Calculated properties

compound & symmetry & case & theory & remark & substitution energy E_sub [eV] \\
\hline
rhombohedral SiSn & #166 & Co_Si defect, substitution level 1/14 & DFT-PBE & doubtful: it includes the strain energy of another functional's geometry & 1.51 \\
rhombohedral Li4Ag2PbBi & #160 & In_Li defect (next to 4 Ag and 4 Li), substitution level 1/16 & DFT-PBEsol & doubtful & 0.92 \\
monoclinic SnZrGe2Si2N8 & #6 & B_Ge defect (site 1 of 2), substitution level 1/6 & SevenNet-l3i5 (machine-learned potential) & - & 0.61 \\
tetragonal HfZrGe2O8 & #119 & In_Ge defect (site 1 of 2), substitution level 1/6 & DFT-PBEsol & - & 4.19 \\
α-Sc & - & Ti_Sc defect, substitution level 1/36 & MACE-MPA-0 (machine-learned potential) & - & 0.33 \\
cubic SrTiO3 & #221 & Ta_Ti defect, substitution level 1/8 & PET-OMat-S (machine-learned potential) & - & 0.20 \\
monoclinic Cu2Cd3Sn3O8 & #5 & Ag_Sn defect (site 2 of 2), substitution level 1/6 & r2SCAN+D3(BJ) & - & 1.19 \\
monoclinic Mg2Cd3Te5 & #8 & In_Mg defect (site 2 of 2), substitution level 1/6 & DFT-PBEsol & - & 1.79 \\